{"compound": "MnFe2In3", "space_group": "P4/mmm", "method": "TM", "net magnetic moment μ [μB per atom]": 1.31}
{"compound": "ordered ZnCl₁.₅Br₀.₅", "space_group": "Pmm2", "method": "r2SCAN+D3(BJ)", "atomic volume [Å^3/atom]": 24.9}
{"compound": "Cl4 Li1 Y1", "space_group": "C2/m", "system": "+2% axial strain in the [010] direction", "method": "r2SCAN+D3(BJ)-ATM", "elastic strain energy [meV per atom]": 1.522, "σ (uniaxial, tension positive) [GPa]": 0.964}
{"compound": "Al1 As2 Ga2 P1", "space_group": "I4̄m2", "system": "at 1 GPa", "method": "SCAN+rVV10", "atomic volume [Å^3/atom]": 21.5}
{"compound": "HfGa5", "space_group": "Cmmm", "method": "r2SCAN meta-GGA", "atomic volume [Å^3/atom]": 17.1}
{"compound": "As1 Ca2", "space_group": "I4/mmm", "method": "r2SCAN+D4", "mean density of states in a window of roughly ±0.4 eV centred on EF [states/eV per atom]": 0.219}
{"compound": "γ-indium monoselenide", "system": "at 3 GPa", "method": "rev-vdW-DF2", "atomic volume [Å^3/atom]": 27.4}
{"compound": "N1 Ni1 Zr3", "space_group": "Cmcm", "method": "PET-OMAD-S (machine-learned potential)", "Debye temperature from elastic constants [K]": 394.0}
{"compound": "Au2Al3", "space_group": "P-3m1", "method": "r2SCAN meta-GGA", "formation enthalpy [eV atom⁻¹]": -0.36}
{"compound": "Al3 Cu1 Ti4", "space_group": "P4/mmm", "method": "HSE06 hybrid DFT", "mean density of states in a window of roughly ±0.2 eV centred on EF [states/eV per atom]": 0.511}
{"compound": "Ge2 La1 O7 Sc1", "space_group": "C2", "method": "HSE06 hybrid DFT", "atomic volume [Å^3/atom]": 13.7}
{"compound": "WPt3Cu2", "space_group": "P4/mmm", "method": "MS-PBEl", "atomic volume [Å^3/atom]": 13.8}